crystal; space group; functional; result
Ba₂SrF₈; No. 12; DFT (r2SCAN); constant-volume specific heat (Cv, 298 K) 0.492 kJ/(kg K)
BaMgZnS₃; No. 63; DFT (r2SCAN); "Ba phonon band center 82 cm^-1; Mg phonon band center 204 cm^-1; Zn phonon band center 155 cm^-1; S phonon band center 220 cm^-1"
Sb₂F₇; No. 11; r²SCAN+rVV10; "vibrational Helmholtz free energy at 50 K 48 meV atom⁻¹; vibrational Helmholtz free energy at 100 K 45 meV atom⁻¹; vibrational Helmholtz free energy at 200 K 29 meV atom⁻¹; vibrational Helmholtz free energy at 298 K 4 meV atom⁻¹; vibrational Helmholtz free energy at 600 K -111 meV atom⁻¹; vibrational Helmholtz free energy at 1000 K -322 meV atom⁻¹"
Sr₂P₂S₆; No. 14; DFT (r2SCAN); wavenumber of the highest-lying longitudinal polar phonon 626 cm^-1